DFT results

HCl/a-InGaZnO4 (coverage 1.7 nm⁻², clean starting surface), periodic surface cell, 1.16 nm² in area
functional: HSE06//r2SCAN+rVV10
remark: a rebuilt layer, which a real surface needn't reach; one patch of a glass that a learned potential made
shift of the vacuum level from the unmodified surface, relative to the potential deep in the slab: 0.23 eV

initially clean rutile SnO2(110) with 4.7 adsorbed HCl molecules per nm², periodic surface cell, 1.29 nm² in area
functional: rev-vdW-DF2//r2SCAN+rVV10
remark: sensitive to the slab's thickness
shift of the vacuum level from the unmodified surface, relative to the potential deep in the slab: 0.00 eV

single-layer MoS2 with 11.5 adsorbed F atoms per nm², periodic surface cell, 1.40 nm² in area
functional: HSE06//r2SCAN+rVV10
remark: a rebuilt layer, which a real surface needn't reach; its electronic state is in doubt
shift of the vacuum level from the unmodified surface, relative to the potential deep in the slab: 0.38 eV

a rearranged form of amorphous SiO2 with OH, after replacing 1.4 OH per nm² by F, 1.45 nm² cell
functional: RPBE//r2SCAN+rVV10
remark: one patch of a glass that a learned potential made
shift of the vacuum level from the unmodified surface, relative to the potential deep in the slab: 0.38 eV

initially bare GaAs(110), after adsorbing 17.7 Cl per nm², 1.35 nm² cell
functional: r2SCAN+rVV10
remark: a rebuilt layer, which a real surface needn't reach; this method missed its lab check on level shifts
shift of the vacuum level from the unmodified surface, relative to the potential deep in the slab: 1.26 eV

(10-10) face of β-Si3N4, initially adsorbate-free, following HF uptake of 3.0 molecules/nm², periodic surface cell, 1.32 nm² in area
functional: RPBE//r2SCAN+rVV10
remark: a rebuilt layer, which a real surface needn't reach
shift of the vacuum level from the unmodified surface, relative to the potential deep in the slab: -0.24 eV

hydroxylated monoclinic HfO2 (-111) slab, 2.3 terminal OH and 2.3 bridging OH per nm², 1.5 OH per nm² replaced by Cl, periodic surface cell, 1.31 nm² in area
functional: HSE06//r2SCAN+rVV10
shift of the vacuum level from the unmodified surface, relative to the potential deep in the slab: 0.07 eV

bare buckled-dimer Ge(100), p(2×2) cell, following bromine adsorption to 7.8 × 10¹⁴ cm⁻², periodic surface cell, 1.28 nm² in area
functional: HSE06//r2SCAN+rVV10
remark: a rebuilt layer, which a real surface needn't reach; r2SCAN+rVV10 missed its lab check on level shifts
shift of the vacuum level from the unmodified surface, relative to the potential deep in the slab: 1.21 eV

Si0.5Ge0.5(100)-(2×1), one H on each dimer atom, with 6.5 H nm⁻² subsequently substituted by I, periodic surface cell, 1.23 nm² in area
functional: HSE06//r2SCAN+rVV10
remark: one random arrangement of the alloy; r2SCAN+rVV10 missed its lab check on level shifts
shift of the vacuum level from the unmodified surface, relative to the potential deep in the slab: 0.77 eV

O-covered diamond(100) at 4.0 O atoms/nm², starting from the clean (2×1) symmetric-dimer surface, periodic surface cell, 1.01 nm² in area
functional: HSE06//r2SCAN+rVV10
remark: a rebuilt layer, which a real surface needn't reach; r2SCAN+rVV10 missed its lab check on level shifts; r2SCAN+rVV10's magnetism here may be an artefact
shift of the vacuum level from the unmodified surface, relative to the potential deep in the slab: 1.06 eV

4H-SiC(0001) with 3.1 F atoms/nm² in place of OH in an initial monolayer of one OH per surface Si, periodic surface cell, 0.98 nm² in area
functional: r2SCAN+rVV10
remark: on the hexagonally stacked one of this polytype's two terraces; the starting surface has a lower form; this method missed its lab check on level shifts
shift of the vacuum level from the unmodified surface, relative to the potential deep in the slab: 0.49 eV

initially bare wurtzite ZnO(10-10), after adsorbing 8.9 HCl per nm², 1.34 nm² cell
functional: rev-vdW-DF2//r2SCAN+rVV10
remark: a rebuilt layer, which a real surface needn't reach
shift of the vacuum level from the unmodified surface, relative to the potential deep in the slab: 1.28 eV

initially bare GaN(10-10), after replacing 4.1 N per nm² by 3 Cl each, 0.99 nm² cell
functional: RPBE//r2SCAN+rVV10
remark: a rebuilt layer, which a real surface needn't reach
shift of the vacuum level from the unmodified surface, relative to the potential deep in the slab: 1.59 eV

hydroxylated bixbyite In2O3(111) with a bridging OH coverage of 3.4 per nm², in which 2.3 OH per nm² have been replaced by Cl, periodic surface cell, 1.78 nm² in area
functional: HSE06//r2SCAN+rVV10
shift of the vacuum level from the unmodified surface, relative to the potential deep in the slab: 1.34 eV

a rearranged form of bare β-Ga2O3(010), after replacing 0.7 O per nm² by 2 F each, 1.37 nm² cell
functional: rev-vdW-DF2//r2SCAN+rVV10
remark: a rebuilt layer, which a real surface needn't reach
shift of the vacuum level from the unmodified surface, relative to the potential deep in the slab: -0.38 eV

Si(100)-(2×1), with one OH and one H on each dimer, and every OH on the same side of the row, after replacing 0.8 OH per nm² by F, 1.18 nm² cell
functional: r2SCAN+rVV10
remark: this method missed its lab check on level shifts
shift of the vacuum level from the unmodified surface, relative to the potential deep in the slab: 0.24 eV